First-principles data

La2Pt4AlGe3 (P-4m2)
functional: DFT-r2SCAN
D(E) averaged from about 0.4 eV below to about 0.4 eV above EF: 0.519 states/eV per atom

ruthenium tungsten oxide (RuWO5) (Amm2), oxygen-site phosphorus (next to 2 Ru and 1 W), 1 out of 20
functional: DFT-HSE06
substitution energy: 3.85 eV